Within r²SCAN ΔSCF on r²SCAN+rVV10 geometries, a C atom (bonded to H and 2 O, and to O of the surface) of intact adsorbed HCOOH on clean (111) facet of bixbyite-structured In₂O₃ (areal coverage of 0.56 per square nanometer) (remark: at best metastable, as a reacted form is lower; a bond of the surface opens) is found to have a C 1s core-level binding energy (CLBE, from the surface's pre-adsorption vacuum level, aligned to one measured peak) of 293.29 eV. Within ωB97M-V/SMD//B3LYP-D4, the first intermediate in the aqueous oxidation of the Ge-Si bond of Ge(SiH3)F2-SiH3 (a cluster model of SiGe) by HO2⁻ (3 further explicit waters, etchant at 1 mol/L, multistep oxidation; at this point: adduct) is found to have a Wiberg bond index (WBI) for the new Ge-O bond of 0.26. An In atom (bonded to 5 O; to 4 O without the defect; 3.36 Å from the defect) at an O vacancy with one H 4.4 Å away (charge -1; as H on metal; the missing O was bonded to 2 In and 2 Zn; the metals nearest to the vacant site are In at 1.8 Å, In at 2.0 Å, Zn at 2.2 Å, Zn at 3.2 Å and In at 3.5 Å) in amorphous In-Zn oxide (In:Zn = 2:1) was studied in r2SCAN (remark: such values missed their lab check, which had only other elements; a learned potential made the glass; the structure isn't a minimum in HSE06; it may ionize in a larger cell; metals trap two of the electrons, and in HSE06 such forms are almost never as stable as charge +1), where its indium-115 quadrupolar coupling C_Q equals -245 MHz and its quadrupolar asymmetry equals 0.39. Within RPBE ΔSCF on r²SCAN+rVV10 geometries, a surface Ti atom (bonded to 5 N, and to N of the adsorbate; level with the adsorbate-free surface's top heavy atom; one of 2 alike) beside the adsorbed product of the step SiH(NMe2)3 → SiH(NMe2)2* + NMe2* on clean TiN(100) slab (areal coverage of 0.86 per square nanometer) (remark: its lab check passed, but had no case like this; the program warned about the relaxation's electronic state; its calibration, in a metal, may not carry over; the product may have lower forms) is found to have a Ti 2p3/2 BE (vs. E_F, one-point calibration to experiment) of 454.96 eV. Within binary-encounter-Bethe (BEB) theory on G0W0 levels//ωB97X-D3(BJ), gaseous SiBr2 (name: dibromosilylene) (remark: not checked against measurements) is found to have a total electron-impact ionization cross section Q_ion(70 eV) of 12.1 Å², a total electron-impact ionization cross section Q_ion(100 eV) of 11.1 Å², a total electron-impact ionization cross section Q_ion(200 eV) of 8.13 Å², a total electron-impact ionization cross section Q_ion(500 eV) of 4.47 Å² and a total electron-impact ionization cross section Q_ion(1000 eV) of 2.64 Å². Within optB86b-vdW on r²SCAN geometries, an interstitial indium atom (Inᵢ) in WC (space group P6̄m2, hexagonal) (remark: not checked against measurements; it pushes an atom of C off its site) is found to have a solution energy of In relative to bulk In of 14.24 eV. The reaction O-SiMe2(NMe2)* + O → O-SiOMe(NMe2)* + Me (ligand's substitution by a radical; following O-H* + SiMe2(NMe2)2 → O-SiMe2(NMe2)* + HNMe2; the grafted Si is bonded to one O of the surface) on α-cristobalite SiO₂(101) surface with 4.9 single silanol groups/nm² (simulation box cross-sectional area: 1.63 nm2) was studied in HSE06-D3(BJ)//r²SCAN+rVV10, where its calculated thin-slab band gap with surface states for the starting surface equals 5.95 eV, its energy of the slab's highest occupied state with respect to vacuum prior to reaction equals -6.82 eV, its vacuum-referenced LUMO level of the slab prior to the reaction equals -0.87 eV, its calculated band gap of the thin slab after the reaction step (surface states included, any gas-phase product removed) equals 2.77 eV, its E_HOMO − E_vac of the slab after the reaction step with any gaseous product removed equals -7.64 eV and its slab LUMO energy relative to vacuum after the reaction step (any gaseous product removed) equals -4.87 eV. interstitial O near the interface of SiO2 on Si(111) (0.7 Å into the Si from interface 1, bonded to 2 Si at charge 0, bonded to 2 Si at charge -2, Fermi level at the VBM of Si, against O2 molecules) was studied in r2SCAN (remark: one site in one model; not checked against measurements), where its formation energy, charge state 0 equals -3.62 eV. The etch step (*Si)2(*SiH)SiH → the surface without it + SiH2(g) (SiH2 leaving, with its neighbour's H) on Si(100)-(2×1):H with one H per dimer atom (simulation box with 1.18 nm² in-plane area) was studied in rev-vdW-DF2//r²SCAN+rVV10 (remark: r2SCAN+rVV10 missed its lab check on desorption; for the first to leave a perfect terrace), where its ΔE_r (final state: separated products) equals 6.13 eV. An arsenic-for-silicon substitution paired with a beryllium-for-silicon substitution (As_Si–Be_Si) in 4H-SiC (4H polytype, charge 0, spin 1/2, on the hexagonal site of Si and the quasi-cubic site of Si, about C1 symmetry, nucleus: Be with 3 C at 1.81 to 1.84 Å, part of the defect, 2.26 Å from the atom with the most spin) was studied in PBEsol on HSE06 geometries, where its A_iso(⁹Be) equals 0.05 MHz, its axial component b of the beryllium-9 hyperfine tensor (A∥ = A_iso + 2b) equals -1.18 MHz, its ⁹Be quadrupole coupling constant equals 1.43 MHz and its net unpaired spin inside the atomic Voronoi polyhedron equals 0.052 electrons. Within HSE06 on r²SCAN geometries, an O atom (bonded to 2 In and 2 Zn; 2.87 Å from the defect) at an O vacancy with two H 4.1 and 4.2 Å away (charge 0; as two H on metals; the missing O was bonded to 4 In; the metals nearest to the vacant site are In at 2.3 Å, In at 2.6 Å, In at 2.6 Å, In at 2.8 Å and Zn at 3.0 Å) in a-In-Zn-O (cation ratio In:Zn = 1:2) (remark: such values missed their lab check; a learned potential made the glass; the sign means little, as η is near 1) is found to have a ¹⁷O C_Q of -2.75 MHz. adsorbed CH₃ on Al/Cu-terminated θ-CuAl₂(101) (slab area 1.41 × 10⁻¹⁴ cm² per cell) was studied in r²SCAN+rVV10//rev-vdW-DF2 (remark: not checked against measurements), where its average chemisorption or physisorption energy per adsorbate at 0.7 per nm², negative if bound equals -2.18 eV, its average chemisorption or physisorption energy per adsorbate at 2.8 per nm², negative if bound equals -2.17 eV, its average chemisorption or physisorption energy per adsorbate at 4.3 per nm², negative if bound equals -2.16 eV, its average chemisorption or physisorption energy per adsorbate at 5.7 per nm², negative if bound equals -2.01 eV and its average chemisorption or physisorption energy per adsorbate at 7.1 per nm², negative if bound equals -1.93 eV. An In atom (bonded to 5 O at 2.04 to 2.35 Å) in amorphous oxide with a metal composition of In:Ga:Zn = 1:3:6 (quenched, defect-free, sample ID 5) was studied in HSE06 on r²SCAN geometries (remark: such values missed their lab check, which had only other elements; a learned potential made the glass), where its indium-115 quadrupolar coupling C_Q equals -146 MHz. Within RPBE//rev-vdW-DF2, the reaction Co(tmeda)Cl2* → Co(tmeda)Cl* + Cl* on Co(0001) (tmeda: tetramethylethylenediamine) (remark: a bond is so stretched that an adsorbate may be little more than its pieces; the path may not begin at the reactant's pose; it probably has a faster way to split; no saddle was found on the path; further bonds break past the saddle) is found to have a proposed-path barrier height above the adsorbed initial state of 0.10 eV. Within rev-vdW-DF2, the band of the Hf-O stretch of OH bonded to Hf (one mode per cell) at the reacting site after the step (O)2HfCl2* + H2O → (O)2HfCl(OH)* + HCl (earlier: HfCl4 binds at O-H and loses Cl as HCl, then the grafted group loses Cl as HCl to another O-H) on hydroxylated m-HfO₂(1̄11) with 2.3 terminal and 2.3 bridging OH groups per nm² (computational cell 1.3 nm² in area) (remark: such values missed their lab check in r2SCAN+rVV10; the product may have lower forms) is found to have a harmonic frequency of 524 1/cm. the dissociation of adsorbed SiH₃I to adsorbed SiH₂I and H on Sc/Si-terminated ScSi(010) (unit cell with c < a < b) was studied in optB88-vdW//rev-vdW-DF2 (remark: not checked against measurements; a pose with a barely broken bond is lower; a bond is so stretched that an adsorbate may be little more than its pieces), where its surface reaction energy ΔE, each adsorbate in its own cell equals -0.61 eV.